Simulation summary

| formula | space group | expt. | theory | result |
|---|---|---|---|---|
| B20 RuGe | P2_13 | - | a calculation of effective masses (r2SCAN on HSE06's structure, without spin-orbit coupling) | conduction-band density of states effective mass 18.08 m_0; m*_DOS,h 5.85 m_0; ⟨mh*⟩ 2.01 m_0; smallest splitting between the lowest and next conduction bands near the conduction band minimum 0.00 eV; electron effective mass in the lightest direction 1.89 m_0; heaviest principal electron mass 1.89 m_0 |
| Al2MgSe2S2 | R-3m | - | r2SCAN+rVV10 | conduction-band density of states effective mass 1.31 m_0; m*_DOS,h 6.42 m_0; smallest splitting between the lowest and next conduction bands near the conduction band minimum 0.05 eV; electron effective mass in the lightest direction 0.33 m_0; heaviest principal electron mass 1.11 m_0; absolute CBM offset between spin channels 0.00 eV |
| rutile-type ZrO2 | - | - | a calculation of effective masses (r2SCAN on HSE06's structure, without spin-orbit coupling) | conduction-band density of states effective mass 3.46 m_0; m*_DOS,h 1.95 m_0; ⟨mh*⟩ 1.94 m_0; smallest splitting between the lowest and next conduction bands near the conduction band minimum 0.00 eV; electron effective mass in the lightest direction 0.98 m_0; heaviest principal electron mass 1.00 m_0 |
| ZrTiS6 | Pm | - | r2SCAN+rVV10 | conduction-band density of states effective mass 1.46 m_0; m*_DOS,h 1.74 m_0; smallest splitting between the lowest and next conduction bands near the conduction band minimum 0.46 eV; electron effective mass in the lightest direction 0.44 m_0; heaviest principal electron mass 5.76 m_0; absolute CBM offset between spin channels 0.00 eV |
| orthorhombic inverse perovskite Sr3SiO | - | - | r2SCAN+rVV10 | conduction-band density of states effective mass 0.27 m_0; m*_DOS,h 0.46 m_0; smallest splitting between the lowest and next conduction bands near the conduction band minimum 0.01 eV; electron effective mass in the lightest direction 0.13 m_0; heaviest principal electron mass 0.41 m_0; absolute CBM offset between spin channels 0.00 eV |
| Zn2TeSe | P-4m2 | - | r2SCAN+rVV10 | conduction-band density of states effective mass 0.13 m_0; m*_DOS,h 1.16 m_0; smallest splitting between the lowest and next conduction bands near the conduction band minimum 1.46 eV; electron effective mass in the lightest direction 0.13 m_0; heaviest principal electron mass 0.14 m_0; absolute CBM offset between spin channels 0.00 eV |
| HfS2O8 | Pnma | - | r2SCAN+rVV10 | conduction-band density of states effective mass 4.13 m_0; m*_DOS,h 7.19 m_0; smallest splitting between the lowest and next conduction bands near the conduction band minimum 0.00 eV; electron effective mass in the lightest direction 0.60 m_0; heaviest principal electron mass 23.62 m_0; absolute CBM offset between spin channels 0.00 eV |
| In5Y3O12 | Ia-3d | - | r2SCAN | conduction-band density of states effective mass 0.31 m_0; m*_DOS,h 10.38 m_0; smallest splitting between the lowest and next conduction bands near the conduction band minimum 1.92 eV; electron effective mass in the lightest direction 0.32 m_0; heaviest principal electron mass 0.32 m_0; absolute CBM offset between spin channels 0.00 eV |
| Ti4SrO9 | Pmmn | - | r2SCAN | conduction-band density of states effective mass 8.04 m_0; m*_DOS,h 11.64 m_0; smallest splitting between the lowest and next conduction bands near the conduction band minimum 0.00 eV; electron effective mass in the lightest direction 1.42 m_0; heaviest principal electron mass 39.03 m_0; absolute CBM offset between spin channels 0.00 eV |
| CdZn3Se4 | P-43m | - | a calculation of effective masses (r2SCAN on HSE06's structure, without spin-orbit coupling) | conduction-band density of states effective mass 0.12 m_0; m*_DOS,h 2.23 m_0; ⟨mh*⟩ 0.76 m_0; smallest splitting between the lowest and next conduction bands near the conduction band minimum 1.84 eV; electron effective mass in the lightest direction 0.12 m_0; heaviest principal electron mass 0.12 m_0 |
| AlSb | - | hole mass 0.4 m_e, electron mass 0.39 m_e (300 K) | a calculation of effective masses (r2SCAN on HSE06's structure, without spin-orbit coupling) | conduction-band density of states effective mass 1.37 m_0; m*_DOS,h 1.39 m_0; ⟨mh*⟩ 0.39 m_0; smallest splitting between the lowest and next conduction bands near the conduction band minimum 0.21 eV; electron effective mass in the lightest direction 0.35 m_0; heaviest principal electron mass 0.35 m_0 |
| Sr2OI2 | Ibam | - | r2SCAN+rVV10 | conduction-band density of states effective mass 0.52 m_0; m*_DOS,h 3.23 m_0; smallest splitting between the lowest and next conduction bands near the conduction band minimum 1.16 eV; electron effective mass in the lightest direction 0.41 m_0; heaviest principal electron mass 0.84 m_0; absolute CBM offset between spin channels 0.00 eV |
| orthorhombic SnCaO3 | - | - | r2SCAN | conduction-band density of states effective mass 0.41 m_0; m*_DOS,h 6.47 m_0; smallest splitting between the lowest and next conduction bands near the conduction band minimum 2.48 eV; electron effective mass in the lightest direction 0.39 m_0; heaviest principal electron mass 0.45 m_0; absolute CBM offset between spin channels 0.00 eV |
| Mo4Ba7O19 | C2/m | - | a calculation of effective masses (r2SCAN on HSE06's structure, without spin-orbit coupling) | conduction-band density of states effective mass 3.45 m_0; m*_DOS,h 12.46 m_0; ⟨mh*⟩ 10.35 m_0; smallest splitting between the lowest and next conduction bands near the conduction band minimum 0.02 eV; electron effective mass in the lightest direction 0.74 m_0; heaviest principal electron mass 25.57 m_0 |
| SnGa2MgN4 | I-42m | - | a calculation of effective masses (r2SCAN on HSE06's structure, without spin-orbit coupling) | conduction-band density of states effective mass 0.17 m_0; m*_DOS,h 2.92 m_0; ⟨mh*⟩ 1.15 m_0; smallest splitting between the lowest and next conduction bands near the conduction band minimum 1.90 eV; electron effective mass in the lightest direction 0.17 m_0; heaviest principal electron mass 0.17 m_0 |
| gamma′-GaSe | - | GaSe (phase not stated): hole mass 0.5 m_e (density-of-states, approximate value, p-type, Hall constant), electron mass 1.6 m_e (along c) | a calculation of effective masses (r2SCAN on HSE06+D3's structure, without spin-orbit coupling) | conduction-band density of states effective mass 0.70 m_0; m*_DOS,h 0.58 m_0; ⟨mh*⟩ 0.33 m_0; smallest splitting between the lowest and next conduction bands near the conduction band minimum 1.03 eV; electron effective mass in the lightest direction 0.29 m_0; heaviest principal electron mass 0.29 m_0 |
| SnTiO4 | Cmmm | - | r2SCAN+rVV10 | conduction-band density of states effective mass 0.76 m_0; m*_DOS,h 1.66 m_0; smallest splitting between the lowest and next conduction bands near the conduction band minimum 1.02 eV; electron effective mass in the lightest direction 0.68 m_0; heaviest principal electron mass 0.95 m_0; absolute CBM offset between spin channels 0.00 eV |
| double perovskite WCa3O6 | - | - | a calculation of effective masses (r2SCAN on HSE06's structure, without spin-orbit coupling) | conduction-band density of states effective mass 1.34 m_0; m*_DOS,h 9.45 m_0; ⟨mh*⟩ 5.89 m_0; smallest splitting between the lowest and next conduction bands near the conduction band minimum 0.00 eV; electron effective mass in the lightest direction 1.04 m_0; heaviest principal electron mass 1.92 m_0 |
| SnSr2O4 | P4_2/ncm | - | r2SCAN | conduction-band density of states effective mass 0.40 m_0; m*_DOS,h 5.39 m_0; smallest splitting between the lowest and next conduction bands near the conduction band minimum 0.54 eV; electron effective mass in the lightest direction 0.37 m_0; heaviest principal electron mass 0.51 m_0; absolute CBM offset between spin channels 0.00 eV |
| TiHg3S2F6 | P-3m1 | - | r2SCAN+U+rVV10, without spin-orbit coupling, at 300 K | conduction-band density of states effective mass 0.69 m_0; m*_DOS,h 4.93 m_0 |
| Cs2AgBiBr6 | Fm-3m | - | r2SCAN+rVV10 | conduction-band density of states effective mass 0.75 m_0; m*_DOS,h 1.09 m_0; smallest splitting between the lowest and next conduction bands near the conduction band minimum 2.06 eV; electron effective mass in the lightest direction 0.30 m_0; heaviest principal electron mass 0.30 m_0; absolute CBM offset between spin channels 0.00 eV |
| Zr3SiO8 | I-42m | - | a calculation of effective masses (r2SCAN on HSE06's structure, without spin-orbit coupling) | conduction-band density of states effective mass 3.26 m_0; m*_DOS,h 4.78 m_0; ⟨mh*⟩ 2.74 m_0; smallest splitting between the lowest and next conduction bands near the conduction band minimum 0.00 eV; electron effective mass in the lightest direction 1.44 m_0; heaviest principal electron mass 5.17 m_0 |
| TcP3 | Pnma | - | r2SCAN | conduction-band density of states effective mass 2.83 m_0; m*_DOS,h 1.40 m_0; smallest splitting between the lowest and next conduction bands near the conduction band minimum 0.04 eV; electron effective mass in the lightest direction 0.92 m_0; heaviest principal electron mass 1.23 m_0; absolute CBM offset between spin channels 0.00 eV |
| scheelite-type HfGeO4 | - | - | a calculation of effective masses (r2SCAN on HSE06's structure, without spin-orbit coupling) | conduction-band density of states effective mass 2.62 m_0; m*_DOS,h 9.76 m_0; ⟨mh*⟩ 3.29 m_0; smallest splitting between the lowest and next conduction bands near the conduction band minimum 0.61 eV; electron effective mass in the lightest direction 0.70 m_0; heaviest principal electron mass 2.30 m_0 |